Calculated properties

With SevenNet-l3i5 (machine-learned potential), we obtain for Mg₆AgSn (P4/mmm) an enthalpy of formation of -0.1 eV per atom.
With MACE-MPA-0 (machine-learned potential), we obtain for VRuCo₂ (P4/mmm) an incompressibility of 245 GPa.
Calculations on Ca₄Au₂BiP (P2/m) with r2SCAN yield an average distance from the Bi site to its 6 nearest neighbors of 3.243 Å.
With PBEsol, we obtain for ordered Cs₀.₅Rb₁.₅Te (P4̄m2) (remark: without LO-TO splitting) a top zone-centre optical mode of 85 cm^-1.
With WC, we obtain for Zn₄SSeTe₂ (Cm) (uniaxial strain ∥ [010]: +3%, transverse dimensions constant) a theoretical minimum direct band gap of 0.215 eV.
With r2SCAN+SOC, we obtain for Pb₄HgS₃Se₂ (I4mm) an electronic DOS in a window of about ±0.2 eV centered on the Fermi energy of 0.050 states/eV per atom.
With r2SCAN-L, we obtain for LaPdSi (P6̄m2) an electronic DOS in a window of about ±0.2 eV centered on the Fermi energy of 0.772 states/eV per atom and a Fermi-surface average of v_F of 3.672 10⁵ m/s.
Calculations on TaTiW₄Mo₂ (P4̄m2) with PET-MAD-S 1.6 (machine-learned potential) yield a cell volume per atom of 16 A^3/atom.